Simulation summary

When the (10-12) facet of anti-NiAs-type RhB is calculated with r²SCAN+rVV10, the work function Φ is 5.1 eV. When monoclinic NaAl$_{7}$ON$_{7}$H [C2/m] is calculated with DFT (r2SCAN), the shear modulus of elasticity is 91 GPa and the Young's modulus is 224 GPa. We ran r²SCAN+U on Ti2VO5 [C2/c] and found that its bulk elastic modulus is 189 GPa. We ran DFT (r2SCAN) on orthorhombic Ag$_{2}$GaTe$_{3}$ (silver gallium telluride) [Imm2] and found that its formation enthalpy is -0.2 eV per atom. We ran r²SCAN+U+rVV10 on triclinic Mn$_{2}$Si$_{4}$O$_{11}$ [P-1] and found that its E$_{exf}$ per unit area is 13.7 meV/Å^2. When the (10-1) facet of monoclinic intermetallic Pd$_{7}$PtIn$_{2}$Al$_{2}$ [Pm] is calculated with r²SCAN+rVV10, the γ$_{surf}$ is 1.7 J/m². We ran r²SCAN+rVV10 on trigonal Nb$_{4}$SeS$_{7}$ [P-3m1] (remark: the magnetic order is undecided) and found that its net magnetic moment μ is 0.0 Bohr magnetons per atom. We ran DFT (r2SCAN) on the (010) surface of BeGaAlSiN4 [Pc] and found that its VBM depth below vacuum is 5.7 eV.